We ran BLYP on monoclinic Na₂S₂O₅ in P2₁/m and found that its electron effective mass is 1.76 m0.
We ran PBEsol+D3 on monoclinic Mg₄O₃F₂ in C2/m and found that its electron effective mass is 0.39 m0.
When tetragonal Rb₂SeCl₄IBr in I4mm is calculated with DFT-PBEsol, the electron effective mass is 0.40 m0.
When rhombohedral Ba₃Al₄O₉ in R3̄m is calculated with DFT (r2SCAN), the electron effective mass is 0.92 m0.
We ran mBJ on tetragonal Be₄CdS₅ in I4̄m2 and found that its electron effective mass is 0.62 m0.
When orthorhombic CsKPt₃Se₄ in Fmm2 is calculated with DFT-PBEsol (remark: doubtful), the electron effective mass is 0.72 m0.
When monoclinic K₂PbHfTe₄ in P2/m is calculated with hybrid DFT (HSE06) (remark: doubtful), the electron effective mass is 0.44 m0.
When Cd3BeS3Te in P3m1 is calculated with DFT (r2SCAN) (remark: doubtful: the gap is so narrow that the bands may be inverted), the electron effective mass is 0.14 m0.
We ran HLE17 on rhombohedral MgHfO₃ (magnesium hafnate) in R3̄ (remark: doubtful) and found that its electron effective mass is 2.54 m0.
When CaAgSeBr in R-3m is calculated with r2SCAN+rVV10, the electron effective mass is 0.35 m0.
When tetragonal K₂PI₅ in I4mm is calculated with r2SCAN+D3(BJ), the electron effective mass is 0.47 m0.
When rhombohedral Li₄CdN₂ in R3̄m is calculated with DFT-PBEsol, the electron effective mass is 0.60 m0.
We ran DFT-PBEsol on tetragonal MgCuAgSiSe₄ in I4̄ and found that its electron effective mass is 0.11 m0.
We ran DFT (r2SCAN) on tetragonal NaBO₂ (sodium metaborate) in I4̄2d and found that its electron effective mass is 0.55 m0.
When trigonal MgCdZn₂Se₄ in P3m1 is calculated with DFT-PBEsol, the electron effective mass is 0.10 m0.
We ran DFT (r2SCAN) on monoclinic Sr₂ThLi₂Te₅ in C2/m and found that its electron effective mass is 0.51 m0.